compound	symmetry	system	method	remark	transverse strain (perpendicular to the load and to [001], at 1% tensile strain) [%]	transverse strain (perpendicular to the load and to [001], at 2.5% tensile strain) [%]	transverse strain (perpendicular to the load and to [001], at 5% tensile strain) [%]	transverse strain (perpendicular to the load and to [001], at 7.5% tensile strain) [%]	transverse strain (perpendicular to the load and to [001], at 10% tensile strain) [%]	transverse strain (perpendicular to the load and to [001], at 12.5% tensile strain) [%]
TiO2	P42/mnm, No. 136	rutile-type structure, uniaxial tension along [110], other stresses relaxed	r²SCAN	past the first instability in r2SCAN	0.1	0.3	0.5	0.8	1.1	1.4